Calculated properties

With DFT (LDA), we obtain for Si₅C₇ [Amm2] a frequency of the lowest Γ-point optical mode (negative values denote imaginary frequencies) of -171.0 cm⁻¹.
With PET-OMAD-S (machine-learned potential), we obtain for cubic PbCsBr₃ [Pm3̄m] (shear strain of +3.6% between the [110] and [001] directions) a frequency of the lowest Γ-point optical mode (negative values denote imaginary frequencies) of -26.91 cm⁻¹.
Calculations on PdNiLi₄As₄ [C2/m] with PET-OMat-S (machine-learned potential) yield a frequency of the lowest Γ-point optical mode (negative values denote imaginary frequencies) of 75.39 cm⁻¹.
With PW91, we obtain for wurtzite InN (-1% biaxial strain parallel to (112̄0)) a frequency of the lowest Γ-point optical mode (negative values denote imaginary frequencies) of 75.92 cm⁻¹.
Calculations on In₄TeSeS₂ [P3m1] with DFT (LDA) yield a frequency of the lowest Γ-point optical mode (negative values denote imaginary frequencies) of 20.18 cm⁻¹.
Calculations on Ag₂Mg₃Li₃ [Amm2] with PET-OMat-S (machine-learned potential) yield a frequency of the lowest Γ-point optical mode (negative values denote imaginary frequencies) of 62.31 cm⁻¹.
Calculations on hcp Al [P63/mmc] (-2.4% biaxial strain in the (0001) plane) with MEAM (force field) yield a frequency of the lowest Γ-point optical mode (negative values denote imaginary frequencies) of 116.7 cm⁻¹.
Calculations on GaInCu₂O₄ [P3̄m1] (-2.4% biaxial strain parallel to (0001)) with DFT-PBE yield a frequency of the lowest Γ-point optical mode (negative values denote imaginary frequencies) of 42.92 cm⁻¹.
Calculations on Al₂CoRu [P4/mmm] with DFT (r2SCAN) yield a frequency of the lowest Γ-point optical mode (negative values denote imaginary frequencies) of 186.9 cm⁻¹.
Calculations on L10 PtFe (biaxially strained by +1.5% in the (001) plane, cell otherwise fixed) with DFT-PBEsol yield a frequency of the lowest Γ-point optical mode (negative values denote imaginary frequencies) of 158.6 cm⁻¹.
With PET-MAD-S 1.6 (machine-learned potential), we obtain for ordered Ge₂.₅Si₀.₅N₄ [F4̄3m] a frequency of the lowest Γ-point optical mode (negative values denote imaginary frequencies) of 153.0 cm⁻¹.
Calculations on a freestanding sheet of CoCl₂ (uniaxial strain of -0.75% parallel to the shortest primitive vector) with DFT-PBEsol yield a frequency of the lowest Γ-point optical mode (negative values denote imaginary frequencies) of 156.6 cm⁻¹.
Calculations on Bi₂LaLi₃ [P3̄m1] (-2% biaxial strain parallel to (0001)) with PBE+D3(BJ) yield a frequency of the lowest Γ-point optical mode (negative values denote imaginary frequencies) of 66.13 cm⁻¹.
Calculations on MgSiO3 [Cm] with rigid-ion Morse (force field) yield a frequency of the lowest Γ-point optical mode (negative values denote imaginary frequencies) of -155.5 cm⁻¹.
Calculations on hexagonal GaN (shear strain of +4.5% between the [11̄00] and [0001] directions) with GFN1-xTB (tight binding) yield a frequency of the lowest Γ-point optical mode (negative values denote imaginary frequencies) of 96.86 cm⁻¹.
Calculations on a freestanding sheet of WSeTe (biaxial strain ε_∥ = -0.5%) with DFT-PBEsol yield a frequency of the lowest Γ-point optical mode (negative values denote imaginary frequencies) of 140.2 cm⁻¹.
Calculations on In₃PAs₂ [P6₃mc] with GFN1-xTB (tight binding) yield a frequency of the lowest Γ-point optical mode (negative values denote imaginary frequencies) of 18.26 cm⁻¹.
Calculations on cubic Ag₂O (shear strain of +3.6% between the [001] and [110] directions) with DFT-PBEsol yield a frequency of the lowest Γ-point optical mode (negative values denote imaginary frequencies) of 41.68 cm⁻¹.
With DFT (r2SCAN), we obtain for HfSiC₂ [P6₃mc] (+1% biaxial strain parallel to (101̄0)) a frequency of the lowest Γ-point optical mode (negative values denote imaginary frequencies) of 49.51 cm⁻¹, a mean clamped-ion dielectric constant of 10.90 and a mean long-wavelength refractive index of 3.301.
With DFT-PBEsol, we obtain for CuAu-ordered InGaP2 [P-4m2] a frequency of the lowest Γ-point optical mode (negative values denote imaginary frequencies) of 79.00 cm⁻¹.
With SevenNet-0+D3(BJ) (machine-learned potential), we obtain for CdSr₂TeO₆ [C2/m] a frequency of the lowest Γ-point optical mode (negative values denote imaginary frequencies) of 76.28 cm⁻¹.
Calculations on Al2Ta [P6/mmm] with DFT-PBEsol yield a frequency of the lowest Γ-point optical mode (negative values denote imaginary frequencies) of 111.7 cm⁻¹.
With DFT-PBE, we obtain for AlSb [Cmcm] (-1.5% uniaxial strain along [010]) a frequency of the lowest Γ-point optical mode (negative values denote imaginary frequencies) of 66.61 cm⁻¹.
Calculations on NbTaW2Mo4 [R-3m] with PET-OMat-S (machine-learned potential) yield a frequency of the lowest Γ-point optical mode (negative values denote imaginary frequencies) of 126.4 cm⁻¹.
Calculations on CaF2-type NiSi₂ (+1.5% biaxial strain parallel to (001)) with DFT-PBE yield a frequency of the lowest Γ-point optical mode (negative values denote imaginary frequencies) of 288.4 cm⁻¹.
With DFT (LDA), we obtain for MoSnLi₂O₆ [R3̄] a frequency of the lowest Γ-point optical mode (negative values denote imaginary frequencies) of 159.8 cm⁻¹ and a mean clamped-ion dielectric constant of 5.686.
Calculations on tetragonal TiPbO₃ with DFT-PBEsol yield a frequency of the lowest Γ-point optical mode (negative values denote imaginary frequencies) of 89.34 cm⁻¹, a mean clamped-ion dielectric constant of 7.193 and a mean long-wavelength refractive index of 2.682. Measurements on it find an electronic permittivity of 6.25 and a refractive index of 2.75 (tetragonal, at 589 nm).
Calculations on AlPbS₂F [P4/mmm] (shear strain of +4.5% between the [001] and [100] directions) with PBE+D3 (remark: doubtful) yield a frequency of the lowest Γ-point optical mode (negative values denote imaginary frequencies) of -43.74 cm⁻¹.
Calculations on Cs2AgInCl6 double perovskite [Fm-3m] with DFT-PBE yield a frequency of the lowest Γ-point optical mode (negative values denote imaginary frequencies) of 32.65 cm⁻¹ and an extraordinary minus ordinary refractive index of 0.000.
With WC, we obtain for a sheet of VS2 (on the lattice of TaS2) a frequency of the lowest Γ-point optical mode (negative values denote imaginary frequencies) of 62.40 cm⁻¹.
With DFT-PBEsol, we obtain for TiSiO4 [Cmmm] (-0.75% biaxial strain in the (001) plane) a frequency of the lowest Γ-point optical mode (negative values denote imaginary frequencies) of 110.3 cm⁻¹.
Calculations on CdZnAsCl [R3m] with PET-OMAD-S (machine-learned potential) yield a frequency of the lowest Γ-point optical mode (negative values denote imaginary frequencies) of 27.83 cm⁻¹.